## tetragonal Na$_3$GaI$_4$ (I4/mmm, tetragonal), tin dopant on a gallium site (Sn$_{Ga}$), 1 out of 4
r2SCAN results
unit cell dimension a: 6.530 Å
length of lattice vector c: 12.99 Å
average nearest-neighbor distance at the 6-coordinate dopant site: 3.307 Å
relative change in volume per atom: 0.660 %

## Ba4InO (I41/a), (001) surface, 18.0 Å film
PBEsol results
work function Φ: 2.12 eV

## monoclinic CuInW$_2$O$_8$ (P2, monoclinic), neutral tungsten interstitial (W$_{i}$), 24-site supercell
PBEsol+U+SOC results
remark: doubtful: the moment doesn't fit the electron count, so bands are partly filled on this k-mesh
computed energy separation between the highest filled and lowest empty states: 0.000 eV

## GaSb (P42/mnm), (001) surface, 6.5 Å film
HSE06 results
computed minimum direct band gap: 0.828 eV
observed: bulk GaSb (cubic, F-43m): band gap 0.7 eV (300 K)

## monoclinic SrAg$_4$In$_8$ (C2/m, monoclinic), neutral hydrogen interstitial (H$_{i}$), 26-atom cell, chemical potentials of the pure elements
SevenNet-l3i5 (machine-learned potential) results
E$_{form}$: 0.55 eV

## rhombohedral BiGaO$_3$ (R$\bar{3}$, rhombohedral), (11$\bar{2}$0) face, d$_{slab}$ = 7.8 Å
HISS results
remark: doubtful: it includes the strain energy of another functional's geometry
surface energy: 0.68 J/m^2

## tetragonal TiMnPd$_6$Zn$_8$ (I4/mmm, tetragonal)
PBEsol results
remark: doubtful
mean atomic volume: 13.8 Å³/atom

## orthorhombic Sc$_2$NiAl (Pmm2, orthorhombic), neutral missing scandium atom (v$_{Sc}$) (14-fold site), 32-atom cell, chemical potentials of the pure elements
HSE06 results
remark: doubtful: it includes the strain energy of another functional's geometry
E$_{form}$: 2.50 eV

## tetragonal Ti$_2$VCN$_2$ (I4/mmm, tetragonal), nickel dopant on a vanadium site (Ni$_{V}$), 1 out of 5
HSE06 results
remark: doubtful
substitutional energy: 3.10 eV

## NaAgN2O4 (Fdd2), neutral O vacancy (3-fold site), 32-atom cell, from the pure elements
WC results
remark: doubtful: it includes the strain energy of another functional's geometry
E$_{form}$: 2.56 eV

## trigonal Ti$_3$NbAl$_2$N$_2$ (P3m1, trigonal)
r2SCAN results
D(E) averaged from about 0.4 eV below to about 0.4 eV above E$_F$: 0.416 states/eV per atom

## cubic MnRu$_2$As (Fm$\bar{3}$m, cubic), (110) face, d$_{slab}$ = 6.3 Å
HSE06 results
computed band-gap energy: 0.00 eV

## trigonal Zr$_3$Ta$_3$Al$_2$C$_4$ (P3m1, trigonal), germanium dopant on an aluminum site (Ge$_{Al}$) (next to 6 Al, 3 Ta and 3 Zr), 1 out of 6
r2SCAN+SOC results
D(E) averaged from about 0.4 eV below to about 0.4 eV above E$_F$: 0.293 states/eV per atom

## hexagonal Ti$_2$SnN (P6$_3$/mmc, hexagonal), lead dopant on a tin site (Pb$_{Sn}$), 1 out of 8
PBEsol results
D(E) averaged from about 0.4 eV below to about 0.4 eV above E$_F$: 0.639 states/eV per atom

## cubic RhPdAgIn (F$\bar{4}$3m, cubic), nickel dopant on a palladium site (Ni$_{Pd}$), 1 out of 8
LDA results
D(E) averaged from about 0.4 eV below to about 0.4 eV above E$_F$: 0.397 states/eV per atom

## tetragonal Ti$_2$Ru$_3$Ga (P4/mmm, tetragonal), neutral missing titanium atom (v$_{Ti}$), 24-atom cell, chemical potentials of the pure elements
BEEF-vdW results
remark: doubtful: it includes the strain energy of another functional's geometry
E$_{form}$: 4.54 eV